First-principles data

| formula | system | functional | remark | result |
|---|---|---|---|---|
| amorphous In-Ga-Zn-O (In:Ga:Zn = 2:1:2) | O atom (bonded to 1 In, 1 Ga and 1 Zn at 1.89 to 2.10 Å), sample 2, generated by quenching, no defect introduced | LAK on r2SCAN geometries | such values missed their lab check; a learned potential made the glass | ¹⁷O C_Q 5.25 MHz |
| underdense amorphous InGaZnO<sub>4</sub> of density 4.75 g/cm³ | O atom (bonded to 3 In; 3.32 Å from the defect) at an O vacancy (charge 0; the missing O was bonded to 2 In and 1 Ga; nearest metals Ga at 1.9 Å, In at 1.9 Å, In at 2.4 Å, Zn at 3.3 Å and Zn at 3.4 Å) | DFT-r2SCAN | such values missed their lab check; a learned potential made the glass; the structure isn't a minimum in HSE06 | ¹⁷O C_Q 5.30 MHz; quadrupolar asymmetry parameter η<sub>Q</sub> 0.43 |
| amorphous In-Ga-Zn-O (In:Ga:Zn = 3:1:1) | O atom (bonded to 2 In and 1 Zn; to 2 In, 1 Ga and 1 Zn without the defect; 2.18 Å from the defect) at an O vacancy holding one H (charge +1; as H on metal; the missing O was bonded to 2 In, 1 Ga and 1 Zn; nearest metals Ga at 1.9 Å, In at 2.4 Å, In at 2.5 Å, Zn at 2.6 Å and In at 3.4 Å) | HSE06 on r2SCAN geometries | such values missed their lab check; a learned potential made the glass | ¹⁷O C_Q 4.43 MHz |
| amorphous In-Ga-Zn-O (In:Ga:Zn = 2:2:1) | O atom (bonded to 1 In, 2 Ga and 1 Zn at 1.93 to 2.43 Å), sample 5, generated by quenching, no defect introduced | r2SCAN with semicore states | such values missed their lab check; a learned potential made the glass | ¹⁷O C_Q 2.95 MHz |